{"compound": "rutile SnO2", "space_group": "P42/mnm", "system": "In on Sn's site next to In on Sn's site, charge -1, spin 1/2, about Cs symmetry, nucleus: Sn with 6 O at 2.03 to 2.09 Å, 3.71 Å from the atom with the most spin", "method": "DD-PBE0 on HSE06 geometries", "remark": "the isotropic part lacks core polarization", "isotropic ¹¹⁹Sn hyperfine coupling constant A_iso [MHz]": 10.9, "anisotropic ¹¹⁹Sn hyperfine coupling constant b (A∥ = a + 2b) [MHz]": -0.43}